Calculated properties

| Formula | Case | Theory | Remark | Result |
|---|---|---|---|---|
| interstitial hydrogen near the SiO<sub>2</sub>-on-Si<sub>0.5</sub>Ge<sub>0.5</sub>(001) interface, Si<sub>0.5</sub>Ge<sub>0.5</sub> strained to Si | amorphous SiO<sub>2</sub> layer, 1.8 Å away from interface 1, bonded to 1 silicon atom(s) when the charge is +1 and 1 when it is -1 | DFT-r2SCAN | one site in one model; the same calculation in HSE06 missed its lab check | ε(0/-1) − E<sub>VBM</sub>, Si<sub>0.5</sub>Ge<sub>0.5</sub> 0.12 eV |
| isolated neutral F–Cl atom pair | energetically most favorable electronic state identified | scalar-relativistic r2SCAN | - | highest occupied orbital eigenvalue ε<sub>H</sub> at 0.1 Å -2.94 eV; highest occupied orbital eigenvalue ε<sub>H</sub> at 0.125 Å -2.03 eV; highest occupied orbital eigenvalue ε<sub>H</sub> at 0.15 Å -1.64 eV; highest occupied orbital eigenvalue ε<sub>H</sub> at 0.2 Å -1.71 eV; highest occupied orbital eigenvalue ε<sub>H</sub> at 0.25 Å -2.13 eV; highest occupied orbital eigenvalue ε<sub>H</sub> at 0.3 Å -2.48 eV |
| Cl/Si<sub>0.5</sub>Ge<sub>0.5</sub>(100)-(2×1) (one Cl per dimer atom) + 6.5 O(ads) per nm² | removal of one surface atom as GeO(g), A = 1.23 nm² per surface cell | HSE06//r2SCAN+rVV10 | not checked against measurements; a rebuilt layer, which a real surface needn't reach; an upper bound; one random arrangement of the alloy | E<sub>rem</sub>, lowest value among the sites found, any ligands sourced from the surface 2.18 eV |
| gaseous MgH(NMe2) | name: (dimethylamido)hydridomagnesium | ωB97X-D3(BJ) | - | magnesium–hydrogen distance (centre to ligand) 1.696 Å; r(Mg-N) 1.897 Å; angle H-Mg-N 180 degrees |